Simulation summary

When interstitial-type O defect near the boundary of non-crystalline HfO2 on non-crystalline InGa3Zn2O8 (interface 1, depth 3.1 Å into a-HfO2, CN(Hf) = 1 and CN(O) = 2 for charge +2, CN(Hf) = 4 for charge -2) is calculated with DFT-HSE06 (remark: one site in one model; the defect moves or rebonds away from this site; this method missed its lab check), the transition level above valence band of amorphous InGa3Zn2O8 (+1/0) is 1.79 eV, the transition level below conduction band of amorphous InGa3Zn2O8 (+1/0) is 1.07 eV, the transition level above valence band of amorphous HfO2 (+1/0) is 1.27 eV and the transition level below conduction band of amorphous HfO2 (+1/0) is 4.29 eV.
We ran TASK on Zn on Al's site near the interface of amorphous Al2O3 on amorphous InGa3Zn2O8 (2.0 Å into the amorphous Al2O3 from interface 2, at a site bonded to 4 O) (remark: one site in one model; one charge is only metastable; involves a charge at which the stack's own anions bond to each other; not converged with the cell's size; the same calculation in HSE06 missed its lab check) and found that its transition level above valence band of amorphous InGa3Zn2O8 (+1/0) is 0.22 eV.